amorphous HfO2 with 6.7 OH per 100 Å² of surface, reaction C8H17S* + H2O → OctSH + OH* at a full inhibitor layer of 1-octanethiol (bound by OctSH + OH* → C8H17S* + H2O; 4.2 per nm²), 1.19 nm² supercell by r2SCAN+rVV10 (remark: this method missed its lab check on layers' densities and losses; one patch of a glass that a learned potential made) => transition-state energy relative to the adsorbed state 0.86 eV, saddle-point energy relative to the isolated reactants -0.28 eV, ΔE_rxn (separated reactants → adsorbed products) -1.48 eV, E(separated products) − E(separated reactants) 0.23 eV, product desorption energy 1.71 eV
bare TiN(100) slab, reaction Ru(tmm)(CO)3 → Ru(tmm)(CO)2* + CO* (Ru(tmm)(CO)3 = tricarbonyl(trimethylenemethane)ruthenium) at a full inhibitor layer of butylsilane (bound by SiH3(nBu) → SiC4H11* + ½ H2; 5.6 per nm²), surface cell area 1.78 nm², p = 10 Pa by transition-state theory on rev-vdW-DF2//r2SCAN+rVV10 (remark: not checked against measurements; from a constrained structure, not a true saddle; its electronic state is in doubt; with estimated vibrations) => Arrhenius Ea of the reaction from the adsorbed state at 250 °C 5.78 eV, log10 of the forward rate constant from the adsorbed state (s⁻¹) at 250 °C -44.4